DFT results

Calculations on monoclinic PbSnCa$_2$AsP (Pm) (superlattice with a 2 + 2 repeat) with DFT (r2SCAN) yield an elastic Debye temperature of 248.9 K. With PET-OMAD-S (machine-learned potential), we obtain for ZnCdTaN3 (Cm) (1 + 1 superlattice) an elastic Debye temperature of 324.6 K. With DFT (r2SCAN), we obtain for cubic Al$_4$ScLa (F-43m) (superlattice with a 1 + 1 repeat) an elastic Debye temperature of 407.9 K. Calculations on orthorhombic AuPdLi (Imma) (superlattice with a 1 + 1 repeat) with PET-MAD-S 1.6 (machine-learned potential) yield an elastic Debye temperature of 264.4 K. Calculations on orthorhombic ZnNi$_2$Fe$_2$Ta (Imm2) (superlattice with a 1 + 1 repeat) with DFT (LDA) (remark: doubtful) yield an elastic Debye temperature of 439.3 K. With MACE-MPA-0 (machine-learned potential), we obtain for monoclinic Y$_2$La$_2$PTeSe$_2$ (Pm) (superlattice with a 1 + 1 repeat) an elastic Debye temperature of 273.8 K. With DFT (r2SCAN), we obtain for rhombohedral PtIr$_3$Ba$_2$ (R-3m) an elastic Debye temperature of 217.6 K. With MACE-MPA-0 (machine-learned potential), we obtain for orthorhombic Zn$_4$Ba$_2$Si$_3$Ge (Amm2) an elastic Debye temperature of 299.8 K. Calculations on AgCu2 (Cmcm) with MACE-MPA-0 (machine-learned potential) yield an elastic Debye temperature of 270.4 K. With MACE-MPA-0 (machine-learned potential), we obtain for orthorhombic Ru$_2$Ge (Pnma) an elastic Debye temperature of 406.5 K. Calculations on orthorhombic AlPdY$_2$ (Amm2) with PET-OMat-S (machine-learned potential) yield an elastic Debye temperature of 193.0 K. Calculations on ScInN2 (Pmm2) (3 + 3 superlattice) with DFT (r2SCAN) yield an elastic Debye temperature of 421.6 K. With EAM (force field), we obtain for orthorhombic PdCo$_4$ (Immm) an elastic Debye temperature of 352.3 K. Calculations on hexagonal NiPtCo$_2$Fe$_2$ (P6mm) (superlattice with a 1 + 1 repeat) with EAM (force field) yield an elastic Debye temperature of 290.5 K. Calculations on tetragonal Pd$_3$Pt$_2$Co$_2$Fe (I4mm) (superlattice with a 1 + 1 repeat) with EAM (force field) yield an elastic Debye temperature of 306.8 K. With DFT (r2SCAN), we obtain for trigonal GaAlN$_2$ (P3m1) (superlattice with a 1 + 1 repeat) an elastic Debye temperature of 756.2 K. With SevenNet-0+D3(BJ) (machine-learned potential), we obtain for orthorhombic CuBSeS (I2$_1$2$_1$2$_1$) (superlattice with a 1 + 1 repeat) an elastic Debye temperature of 337.1 K. With rigid-ion Morse (force field), we obtain for orthorhombic zirconium orthogermanate (ZrGeO$_4$) (Cmmm) an elastic Debye temperature of 725.8 K. Calculations on TiPtSi2 (Cmcm) with SevenNet-0 (machine-learned potential) (remark: doubtful: it relaxed to a cell whose proportions differ from the given one's by over 8%) yield an elastic Debye temperature of 201.0 K. With HSE12s, we obtain for Mg2RuAg (P4/mmm) an elastic Debye temperature of 381.5 K. With MACE-MPA-0 (machine-learned potential), we obtain for Fe3Co2Ir2Cu (P4mm) (1 + 1 superlattice) an elastic Debye temperature of 356.3 K. Calculations on cubic GaCoRhMn (F-43m) with DFT (r2SCAN) yield an elastic Debye temperature of 439.4 K. With PET-OMAD-S (machine-learned potential), we obtain for hexagonal Cu$_2$SnIn (P-6m2) (superlattice with a 1 + 1 repeat) an elastic Debye temperature of 228.2 K. With PET-MAD-S 1.6 (machine-learned potential), we obtain for monoclinic Ag$_2$AsPSe$_2$ (P2$_1$/m) (superlattice with a 1 + 1 repeat) an elastic Debye temperature of 152.3 K. With EAM (force field), we obtain for orthorhombic CuCo$_3$ (Imm2) an elastic Debye temperature of 403.3 K. With SevenNet-0 (machine-learned potential), we obtain for orthorhombic Ni$_3$Ir (Imm2) an elastic Debye temperature of 348.5 K. Calculations on Ba2H2O2BrCl (P3m1) (1 + 1 superlattice) with MACE-MPA-0 (machine-learned potential) yield an elastic Debye temperature of 186.1 K. Calculations on rhombohedral WMoB$_4$ (R3m) (superlattice with a 1 + 1 repeat) with SevenNet-l3i5 (machine-learned potential) yield an elastic Debye temperature of 591.0 K. Calculations on tetragonal Nb$_6$GeSb (P-4m2) (superlattice with a 2 + 2 repeat) with DFT (PBEsol) yield an elastic Debye temperature of 380.6 K. With MACE-MPA-0+D3(BJ) (machine-learned potential), we obtain for tetragonal SnZrSi$_2$O$_8$ (I-4) (superlattice with a 1 + 1 repeat) an elastic Debye temperature of 607.0 K. Calculations on orthorhombic PtPdB (Pmn2$_1$) (superlattice with a 1 + 1 repeat) with DFT (r2SCAN) yield an elastic Debye temperature of 276.1 K. With PET-OMat-S (machine-learned potential), we obtain for tetragonal BiMg$_2$Sr$_2$Sb (I4mm) (superlattice with a 1 + 1 repeat) an elastic Debye temperature of 221.7 K.